Calculated properties

## ScRbS2 (P6_3/mmc)
PBEsol results
formation energy: -1.8 eV atom⁻¹

## Au5Hf (Cmmm)
PBEsol results
formation energy: -0.3 eV atom⁻¹

## Ti5Ga2C3 (R-3m)
mBEEF results
remark: doubtful: it includes the strain energy of another functional's geometry
formation energy: -0.9 eV atom⁻¹

## CuAuO2 (R-3m)
PBEsol results
formation energy: 0.0 eV atom⁻¹

## MgV4Co5 (P4/mmm)
r²SCAN results
formation energy: -0.1 eV atom⁻¹

## AlFeLa2O6 (P4/mmm)
WC results
remark: doubtful: it includes the strain energy of another functional's geometry
formation energy: -2.9 eV atom⁻¹

## MgCdS2 (P3m1)
HSE06 results
formation energy: -1.1 eV atom⁻¹

## Na2PtS2 (Immm)
SCAN results
remark: doubtful: it includes the strain energy of another functional's geometry
formation energy: -1.1 eV atom⁻¹

## Pt2Fe3 (P-3m1)
MACE-MPA-0 (machine-learned potential) results
formation energy: 0.2 eV atom⁻¹

## A15 Nb3Ge (Pm-3n)
r²SCAN results
formation energy: -0.3 eV atom⁻¹

## ZnAuZr6 (Pm-3)
PBEsol results
formation energy: -0.3 eV atom⁻¹

## AgMn2 (I4/mmm)
r2SCAN+rVV10 results
remark: not the ground state; doubtful: it includes the strain energy of another functional's geometry
formation energy: 0.1 eV atom⁻¹

## Ir4MnCe2As3 (P-4m2)
MACE-MPA-0 (machine-learned potential) results
remark: not the ground state
formation energy: -0.7 eV atom⁻¹

## Mg3LiKO4 (Cm)
RPA@r2SCAN results
formation energy: -2.5 eV atom⁻¹

## La2SrS2F4 (I4/mmm)
SevenNet-0+D3(BJ) (machine-learned potential) results
formation energy: -3.5 eV atom⁻¹

## Hf2Ti2BiSb (I4mm)
SevenNet-0 (machine-learned potential) results
formation energy: -0.4 eV atom⁻¹

## Nb2MoSe4Te2 (P3m1)
r2SCAN+rVV10 results
formation energy: -0.7 eV atom⁻¹

## Cu2BaO4 (I4_1/a)
HSE06 results
remark: doubtful: it includes the strain energy of another functional's geometry
formation energy: -1.2 eV atom⁻¹

## ordered Y2S0.5Se2.5 (C2/m)
AM05 results
remark: doubtful: it includes the strain energy of another functional's geometry
formation energy: -1.9 eV atom⁻¹

## AlZnY (P6_3/mmc)
r²SCAN results
formation energy: -0.5 eV atom⁻¹

## SnZnMn6 (Pm)
MACE-MPA-0 (machine-learned potential) results
remark: doubtful
formation energy: 0.1 eV atom⁻¹

## Ta3MoN2 (P-3m1), P-3m1 order with 12% unlike pairs
r²SCAN results
formation energy: -0.7 eV atom⁻¹

## La2CaGeO6 (R-3)
HSE06 results
formation energy: -3.0 eV atom⁻¹

## Au3Sr4Sb (I4/mmm)
PBEsol results
formation energy: -0.8 eV atom⁻¹